Computed values

| compound | space group | method | number of electrons in occupied 3p states per Cl atom | centroid of the occupied Cl 3p PDOS (E_VBM = 0) [eV] |
|---|---|---|---|---|
| BaCl2·H2O | Pnma, #62 | r2SCAN | 5.8 | -0.80 |